Calculated properties

[PBE+U] MgEu4Si2N6 (Fddd): E_f = -1.21 eV atom⁻¹
[PET-OMat-S (machine-learned potential)] TaAsCl (P-6m2), P-6m2 order with 0% unlike pairs (remark: doubtful: it includes the strain energy of another functional's geometry): E_f = -0.56 eV atom⁻¹
[DFT (PBEsol)] AlNiTiCo (Pmmm): E_f = -0.54 eV atom⁻¹
[DFT (PBE)] rutile vanadium dioxide (P4_2/mnm), ferromagnetic: E_f = -2.52 eV atom⁻¹; vs expt.: VO2 (tetragonal, P42/mnm): formation enthalpy = -713 kJ/mol
[DFT (PBEsol)] Au2O2Se (I4/mmm): E_f = 0.48 eV atom⁻¹
[rev-vdW-DF2] NbRe3S5Se3 (P3m1): E_f = -0.48 eV atom⁻¹
[DFT (PBE)] GaSc3N4 (Cmmm): E_f = -1.41 eV atom⁻¹
[DFT (PBEsol)] ilmenite magnesium metastannate: E_f = -2.20 eV atom⁻¹
[SevenNet-0 (machine-learned potential)] SnFe4Si3 (R3): E_f = -0.31 eV atom⁻¹
[DFT (PBE)] PtCu2 (Immm) (remark: doubtful: it includes the strain energy of another functional's geometry): E_f = -0.09 eV atom⁻¹
[PET-OMat-S (machine-learned potential)] CdPbSSe (P4/mmm): E_f = -0.44 eV atom⁻¹
[DFT (PBEsol)] GeSi3C4 (Amm2): E_f = -0.11 eV atom⁻¹
[revPBE] B2AlN3 (Cm) (remark: doubtful: it includes the strain energy of another functional's geometry): E_f = -1.00 eV atom⁻¹
[SevenNet-0 (machine-learned potential)] Ag3ClBr2 (P-3m1): E_f = -0.44 eV atom⁻¹
[DFT (r2SCAN)] GaYTe2H2 (Pmm2) (remark: doubtful: it includes the strain energy of another functional's geometry): E_f = -0.43 eV atom⁻¹
[DFT (PBE)] Fe4Cr2SmSb6 (Cmcm): E_f = 0.00 eV atom⁻¹
[DFT (LDA)] ScBN2 (P-3m1): E_f = -0.49 eV atom⁻¹
[DFT (PBE)] Ti2PdRuGe4 (Pm) (remark: doubtful: it includes the strain energy of another functional's geometry): E_f = -0.35 eV atom⁻¹
[DFT (r2SCAN)] cubic SrHfO3 (Pm-3m) (remark: doubtful: it includes the strain energy of another functional's geometry): E_f = -3.71 eV atom⁻¹; vs expt.: SrHfO3 (monoclinic): formation enthalpy = -1783.6 kJ/mol (298 K)
[SCAN] antiperovskite InSc3C: E_f = -0.87 eV atom⁻¹
[DFT (PBEsol)] Sc2CdO4 (Fd-3m) (remark: doubtful: it includes the strain energy of another functional's geometry): E_f = -2.91 eV atom⁻¹
[DFT (PBE)] FeMoB8 (C2/m): E_f = -0.14 eV atom⁻¹
[SevenNet-0 (machine-learned potential)] Cd3P2 (cadmium phosphide) (Pn-3m): E_f = 0.09 eV atom⁻¹; vs expt.: Cd3P2 (P42/nmc): formation enthalpy = -24 kcal/mol
[DFT (PBEsol)] In4CuAg (I422) (remark: doubtful: it includes the strain energy of another functional's geometry): E_f = 0.00 eV atom⁻¹